formation of CH₂* and O* from HCHO* on the Rh(111) slab with Cp preadsorbed at a surface density of 1.9 nm⁻², 1.57 nm² cell / rev-vdW-DF2 (remark: this method missed its lab check on clean surfaces' barriers; any barrier to entering the layer is left out) / energy of the transition state relative to the gas-phase reactant: -0.03 eV